1. In2Cu3Pt3 (Pmmm): r²SCAN interband ε2 (3 eV) 11, interband ε2 (5 eV) 6.9
2. In2RhRu (Fm-3m): r²SCAN interband ε2 (0.5 eV) 16, interband ε2 (0.75 eV) 14, interband ε2 (1 eV) 13, interband ε2 (1.25 eV) 15, interband ε2 (1.5 eV) 16, interband ε2 (2 eV) 21
3. Ga8Cu4Y (I4/mmm): r²SCAN interband ε2 (0.5 eV) 108, interband ε2 (0.75 eV) 63, interband ε2 (1 eV) 54, interband ε2 (1.25 eV) 51, interband ε2 (1.5 eV) 55, interband ε2 (2 eV) 37
4. In9Zr2 (P-3m1): r²SCAN interband ε2 (0.5 eV) 64, interband ε2 (0.75 eV) 51, interband ε2 (1 eV) 37, interband ε2 (1.25 eV) 34, interband ε2 (1.5 eV) 37, interband ε2 (2 eV) 30